DFT results

crystal & case & theory & remark & mean Ge nearest-neighbour bond length [Å] & smallest interatomic separation between Ge and its nearest neighbors (NN) [Å] & maximum Ge–ligand bond length [Å] & Ge off-center displacement [Å] & average first-shell distance around the replaced atom in the undoped lattice [Å] & average relative lattice constant change expected on relaxing the supercell [%] \\
\hline
MgZnO₂:Ge (Pmc2₁, No. 26) with Ge substituting for 3.12% of the Zn (6.6×10²⁰ cm⁻³) & ordered alloy, periodic array of neutral dopants, at the undoped r2SCAN lattice, site symmetry m & r2SCAN meta-GGA & not checked against measurements; another form is close in energy, and other methods may prefer it & 2.151 & 1.954 & 2.734 & 0.12 & 1.982 & 0.129 \\